Calculated properties

[DFT (PBEsol)] MoCr3B4 (Pm): theoretical band-gap energy = 0.0 eV
[MACE-MPA-0 (machine-learned potential)] TiWRu3Co2Ni (I212121), at 8 GPa: average volume per atom = 13 Å³ per atom
[DFT (PBEsol)] YbBi2O4I (No. 123): single-crystal elastic constant C44 = 22.03 GPa, Poisson's ratio (Voigt–Reuss–Hill average) = 0.270, isotropic aggregate VP = 3.275 km/s, polycrystalline transverse sound velocity = 1.838 km/s, Debye temperature derived from elastic moduli = 233.3 K
[DFT-LDA] BaFe2Se4 (I4/m), +1.5% biaxial strain in the (001) plane (remark: not the ground state; doubtful: the run may have ended in a false, metastable or unconverged electronic or spin state): spin polarization near the Fermi level = -2.04 %
[DFT (PBEsol)] TaCo2Cu (No. 225): compression modulus = 244 GPa
[RPA@r2SCAN] Hf4B3C (Pm-3m): enthalpy of formation = -0.5 eV/atom
[hybrid DFT (HSE06)] bismuth monotelluride (BiTe) (No. 225), -1.5% biaxial strain parallel to (001): theoretical band-gap energy = 0.0 eV
[SevenNet-l3i5 (machine-learned potential)] ordered Hf0.5Zr0.5GeO4 (No. 111): average volume per atom = 11 Å³ per atom